HSE06 hybrid DFT gives a neutral S interstitial in InCoTiS3 (space group P21/m) (36-atom cell, from the pure elements) (remark: doubtful: it includes the strain energy of another functional's geometry) a formation energy E<sub>f</sub> of 0.71 eV.
r2SCAN meta-GGA predicts that a neutral missing P atom in HfV<sub>2</sub>P (space group Cmcm) (24-atom cell, from the pure elements) has a formation energy E<sub>f</sub> of 5.65 eV.
PET-OMat-S (machine-learned potential) predicts that neutral interstitial Ni in PdNiIn<sub>4</sub> (space group Fmmm) (24-atom cell, from the pure elements) has a formation energy E<sub>f</sub> of 0.12 eV.
HSE06 hybrid DFT gives a neutral missing Zn atom (site 1 of 2) in Mg<sub>3</sub>Zn<sub>3</sub>S<sub>5</sub>Se (space group Cm) (36-atom cell, from the pure elements) a formation energy E<sub>f</sub> of 4.76 eV.
r2SCAN meta-GGA gives a neutral Pb vacancy (site 2 of 4) in Pb4Cd2Se3Te3 (space group Cm) (36-atom cell, from the pure elements) a formation energy E<sub>f</sub> of 1.68 eV.
PET-OMat-S (machine-learned potential) gives a neutral missing Zr atom (14-fold site) in Zr<sub>4</sub>O (space group R-3) (30-atom cell, Zr-rich) a formation energy E<sub>f</sub> of 2.32 eV.
SOGGA gives a neutral He interstitial in K2IrF6 (space group P-3m1) (27-atom cell, from the pure elements) (remark: doubtful: it includes the strain energy of another functional's geometry) a formation energy E<sub>f</sub> of 0.76 eV.
HSE06 hybrid DFT gives a neutral O interstitial in WMo8 (space group I4/mmm) (27-atom cell, W-rich) (remark: doubtful: it includes the strain energy of another functional's geometry) a formation energy E<sub>f</sub> of 0.43 eV.
BEEF-vdW predicts that a neutral missing Sn atom (site 4 of 4) in Sn<sub>4</sub>Ge<sub>11</sub>Si (space group P3m1) (48-atom cell, from the pure elements) (remark: doubtful: it includes the strain energy of another functional's geometry) has a formation energy E<sub>f</sub> of -1.39 eV.
DFT-LDA predicts that a neutral missing C atom (site 3 of 3) in Ti<sub>5</sub>Nb<sub>3</sub>C<sub>4</sub> (space group Cm) (24-atom cell, from the pure elements) (remark: doubtful: it includes the strain energy of another functional's geometry) has a formation energy E<sub>f</sub> of 2.95 eV.
r2SCAN+SOC gives a neutral missing Al atom in TaCu<sub>2</sub>Al (space group P4mm) (32-atom cell, from the pure elements) a formation energy E<sub>f</sub> of 2.88 eV.
vdW-DF-cx predicts that a neutral missing Ta atom (site 1 of 3) in Ta<sub>3</sub>MoSi<sub>2</sub>C<sub>6</sub> (space group P3m1) (48-atom cell, from the pure elements) (remark: doubtful: it includes the strain energy of another functional's geometry) has a formation energy E<sub>f</sub> of 4.36 eV.
r2SCAN meta-GGA gives a neutral Si vacancy (site 3 of 3) in Ge2Si3 (space group I-4m2) (30-atom cell, Ge-rich) a formation energy E<sub>f</sub> of 3.49 eV.
LAK gives a neutral Al-on-Sb antisite defect (site 2 of 2) in Ga<sub>5</sub>AlN<sub>3</sub>Sb<sub>3</sub> (space group Cm) (36-atom cell, from the pure elements) (remark: doubtful: it includes the strain energy of another functional's geometry) a formation energy E<sub>f</sub> of 1.56 eV.
DFT-LDA predicts that a neutral Sr-on-In antisite defect in SrMgIn<sub>2</sub>Al (space group I-4m2) (25-atom cell, from the pure elements) (remark: doubtful: it includes the strain energy of another functional's geometry) has a formation energy E<sub>f</sub> of 1.91 eV.
r2SCAN meta-GGA gives a neutral N interstitial in RhPt4Al5 (space group P4/m) (30-atom cell, from the pure elements) a formation energy E<sub>f</sub> of 1.25 eV.
SevenNet-0 (machine-learned potential) gives a neutral Ba vacancy in BaPdGa (space group P63/mmc) (24-atom cell, from the pure elements) a formation energy E<sub>f</sub> of 2.35 eV.
r2SCAN meta-GGA predicts that a neutral Li interstitial in SrMg2N2 (space group P4mm) (30-atom cell, from the pure elements) has a formation energy E<sub>f</sub> of 1.21 eV.
DFT-LDA gives a neutral Te-on-Se antisite defect (site 1 of 2) in Zn<sub>3</sub>Se<sub>2</sub>Te (space group P3m1) (24-atom cell, from the pure elements) (remark: doubtful: it includes the strain energy of another functional's geometry) a formation energy E<sub>f</sub> of 0.34 eV.
PET-OMAD-S (machine-learned potential) predicts that a neutral H interstitial in InBi (space group I4/m) (24-atom cell, In-rich) has a formation energy E<sub>f</sub> of 0.62 eV.
PET-OMat-S (machine-learned potential) predicts that a neutral missing Mg atom in MgVRuCo (space group F-43m) (32-atom cell, from the pure elements) has a formation energy E<sub>f</sub> of 1.92 eV.
DFT (PBEsol) predicts that a neutral Li-on-Pb antisite defect (site 1 of 2) in LiFePb<sub>2</sub>O<sub>6</sub> (space group R3) (40-atom cell, from the pure elements) has a formation energy E<sub>f</sub> of -0.24 eV.
TM predicts that a neutral missing As atom in Cu<sub>5</sub>SnAs (space group P4/mmm) (28-atom cell, from the pure elements) (remark: doubtful: it includes the strain energy of another functional's geometry) has a formation energy E<sub>f</sub> of 1.91 eV.
BEEF-vdW predicts that a neutral La vacancy (next to 1 Ni and 6 Pt) in La4Pt3Ni (space group Pmm2) (32-atom cell, from the pure elements) (remark: doubtful: it includes the strain energy of another functional's geometry) has a formation energy E<sub>f</sub> of 2.75 eV.
PET-MAD-S 1.6 (machine-learned potential) predicts that a neutral Cu-on-Nb antisite defect in NbPdCu<sub>4</sub> (space group F-43m) (24-atom cell, from the pure elements) has a formation energy E<sub>f</sub> of 1.32 eV.
DFT-LDA predicts that a neutral Cu interstitial in Ga<sub>2</sub>PbBr<sub>6</sub> (space group R3) (36-atom cell, from the pure elements) (remark: doubtful: it includes the strain energy of another functional's geometry) has a formation energy E<sub>f</sub> of 2.09 eV.
HSE06 hybrid DFT gives a neutral Fe-on-Ni antisite defect (site 2 of 3) in FeNi<sub>5</sub>B<sub>6</sub> (space group Amm2) (36-atom cell, from the pure elements) (remark: doubtful: it includes the strain energy of another functional's geometry) a formation energy E<sub>f</sub> of 0.25 eV.
r2SCAN meta-GGA gives a neutral missing Ir atom (site 2 of 2) in Mg<sub>3</sub>Ir<sub>2</sub>ZnSi<sub>2</sub> (space group P3m1) (32-atom cell, from the pure elements) (remark: doubtful) a formation energy E<sub>f</sub> of 3.85 eV.
r2SCAN+SOC gives a neutral B interstitial in cubic Laves phase Mg<sub>2</sub>Th (24-atom cell, Mg-rich) (remark: doubtful: it includes the strain energy of another functional's geometry) a formation energy E<sub>f</sub> of 1.10 eV.
r2SCAN meta-GGA predicts that a neutral Hf vacancy in Hf2NbPd9 (space group P4/mmm) (24-atom cell, from the pure elements) has a formation energy E<sub>f</sub> of 2.38 eV.
PET-OMAD-S+D3(BJ) (machine-learned potential) gives a neutral S vacancy (site 5 of 6) in Zn4S3Se (space group Cm) (32-atom cell, from the pure elements) a formation energy E<sub>f</sub> of 3.99 eV.
rev-vdW-DF2 predicts that a neutral missing Au atom (site 2 of 2) in AuTlSb (space group Pna2<sub>1</sub>) (24-atom cell, from the pure elements) (remark: doubtful: it includes the strain energy of another functional's geometry) has a formation energy E<sub>f</sub> of 0.41 eV.